1. rhombohedral CsZr2(AsO4)3 (R-3c): r2SCAN meta-GGA ε_∞ (r2SCAN) 3.12
2. tetragonal AgCd2AlSe4 (I-42m): r2SCAN meta-GGA ε_∞ (r2SCAN) 6.29
3. tetragonal Zn2SnS4 (I-4): r2SCAN meta-GGA ε_∞ (r2SCAN) 5.71
4. tetragonal Zn4SeS3 (I-42m): r2SCAN meta-GGA ε_∞ (r2SCAN) 5.66